α-Al2O3 (R-3c), vacancy–silicon defect pair (V_O–Si_Al), charge -2, spin 1/2, about C1 symmetry, nucleus: Al with 5 O at 1.88 to 2.06 Å, 2.29 Å from the atom with the most spin | r2SCAN on HSE06 geometries | quadrupole coupling eQVzz/h of ²⁷Al: -18.3 MHz | net spin on the atom (in its Voronoi cell): 0.033 electrons